DFT (r2SCAN) gives an YMn₂Si₂(105) slab (I4/mmm, tetragonal) a work function of 3.62 eV.
DFT (r2SCAN) predicts that a Cu₂AuSn(100) slab (Pmmn, orthorhombic) has a work function of 4.45 eV.
r²SCAN+rVV10 gives a CuAu-type NaBi(111) slab a work function of 3.54 eV.
DFT (r2SCAN) gives a Cr₂FeP₃(210) slab (Pnma, orthorhombic) a work function of 4.50 eV.
DFT (r2SCAN) gives the (011) surface of Ti4MnN2 (Cmcm) a work function of 3.18 eV.
DFT (r2SCAN) gives the (113) surface of LuTaOs4Sn2 (P4/mmm) a work function of 4.16 eV.
DFT (r2SCAN) predicts that a TaBeB(101̄2) slab (P6₃/mmc, hexagonal) has a work function of 4.70 eV.
DFT (r2SCAN) gives the (100) surface of Mg3Fe12Ni8B6 (Fm-3m) a work function of 3.94 eV.
DFT (r2SCAN) predicts that a VCo₄(121) slab (I4/m, tetragonal) has a work function of 4.82 eV.
DFT (r2SCAN) predicts that the (001) surface of Mn4IrGa (P21/m) has a work function of 4.32 eV.
r²SCAN+rVV10 gives an InGaGeTe(001) slab (Pmma, orthorhombic) a work function of 3.73 eV.
DFT (r2SCAN) gives a V₆InGa(210) slab (Pm3̄, cubic) a work function of 4.36 eV.